Calculated properties

Within r2SCAN meta-GGA, a F atom occupying an O lattice site (F_O) in orthorhombic Ti3SiO in Cmcm (1 in 6) is found to have a cell parameter a of 3.180 angstrom, a unit cell dimension b of 10.34 angstrom, a c of 7.962 angstrom, an average distance from the dopant site to its 6 nearest neighbors of 2.227 angstrom and a ΔV/V (per-atom volumes) of 1.054 %.